Formula  Space group  Case  Theory  Remark  Result  measured
ZrHfCN  P3m1  Mo_{Hf} center, sublattice concentration 1/9  r2SCAN  -  average DOS within approximately ±0.4 eV of the Fermi level 0.285 states/eV per atom  -
Cu2Sb-type dimanganese arsenide  -  Ge_{As} center, sublattice concentration 1/8  r2SCAN  -  average DOS within approximately ±0.4 eV of the Fermi level 0.581 states/eV per atom; spin polarisation near the Fermi level -10.18 %; net spin magnetisation per cell 58.41 μ_B; largest local magnetic moment (spin contribution) 3.958 μ_B  -
PdCo3  Pmm2  -  PBE  -  average DOS within approximately ±0.4 eV of the Fermi level 0.875 states/eV per atom; spin polarisation near the Fermi level -62.85 %; largest local magnetic moment (spin contribution) 1.760 μ_B  -
LiAg  R-3m  In substituting for Li, 1 in 16  PBE  -  average DOS within approximately ±0.4 eV of the Fermi level 0.333 states/eV per atom  -
AlB2-type manganese diboride  -  -  PBE  -  average DOS within approximately ±0.4 eV of the Fermi level 0.252 states/eV per atom; largest local magnetic moment (spin contribution) 2.343 μ_B  ordered moment 2.6 μB (for Mn, 77 K)
Mg6CuSn  Amm2  -  r2SCAN  -  average DOS within approximately ±0.4 eV of the Fermi level 0.363 states/eV per atom  -
HfTa2Si6  C222  neutral Ta vacancy, 36-atom cell  r2SCAN  -  average DOS within approximately ±0.4 eV of the Fermi level 0.267 states/eV per atom  -
PtRu2  Immm  -  PBEsol  -  average DOS within approximately ±0.4 eV of the Fermi level 0.894 states/eV per atom  -
IrCuAl4  R-3m  neutral Cu vacancy, 24-atom cell  r2SCAN+SOC  -  average DOS within approximately ±0.4 eV of the Fermi level 0.350 states/eV per atom  -
SnCuAg  I4/mmm  -  revTPSS  -  average DOS within approximately ±0.4 eV of the Fermi level 0.330 states/eV per atom  -
BeAu  P2_13  In_{Au} center, with 25% indium  r2SCAN  -  average DOS within approximately ±0.4 eV of the Fermi level 0.212 states/eV per atom  -
NbSSe  P-3m1  As substituting for Se, 1 in 8  optB86b-vdW  -  average DOS within approximately ±0.4 eV of the Fermi level 0.728 states/eV per atom  -
SnGe5Si2  P3m1  V_{Ge}^0 center (site 4 of 5), 32 atoms/cell  PBE  -  average DOS within approximately ±0.4 eV of the Fermi level 0.209 states/eV per atom  -
Ti3C2Si MAX phase  -  N_{C} center, sublattice concentration 1/16  PBEsol  -  average DOS within approximately ±0.4 eV of the Fermi level 0.307 states/eV per atom  -
In2Ni4Zr2CdAl  Amm2  -  LAK  doubtful: the average over energy may be far from the value at the Fermi level itself, and can even change the other way  average DOS within approximately ±0.4 eV of the Fermi level 0.551 states/eV per atom  -
RuWO4  P-42_1m  -  vdW-DF2  -  average DOS within approximately ±0.4 eV of the Fermi level 0.270 states/eV per atom  -
Al2Ru2LaB  P4/mmm  -  PBE  -  average DOS within approximately ±0.4 eV of the Fermi level 0.408 states/eV per atom  -
WTaSSe3  P3m1  W_{Se}^0 center (site 1 of 3), 24 atoms/cell  rev-vdW-DF2  -  average DOS within approximately ±0.4 eV of the Fermi level 0.502 states/eV per atom  -
tungsten trisulphide  Imma  Li_{i}^0 center, 32 atoms/cell  PBE  -  average DOS within approximately ±0.4 eV of the Fermi level 0.484 states/eV per atom  -
TiZrN2  R-3m  -  LDA  -  average DOS within approximately ±0.4 eV of the Fermi level 0.383 states/eV per atom  -
AuPd  R-3m  Pt_{Au} center, -0.5% (0001) biaxial strain ({111} of the parent cubic lattice), 1 out of 16 replaced  PW91  doubtful  average DOS within approximately ±0.4 eV of the Fermi level 0.692 states/eV per atom  -
NbHf4C5  I4/mmm  O_{C} center (next to 5 Hf and 1 Nb), with 20% oxygen  SCAN  -  average DOS within approximately ±0.4 eV of the Fermi level 0.225 states/eV per atom  -
rocksalt lanthanum monoarsenide  Fm-3m  -  revPBE+D3(BJ)  -  average DOS within approximately ±0.4 eV of the Fermi level 0.158 states/eV per atom  -
V2Si3C5  P3m1  v_{Si}^0 center (site 2 of 3), 40 atoms/cell  PBE  -  average DOS within approximately ±0.4 eV of the Fermi level 0.437 states/eV per atom  -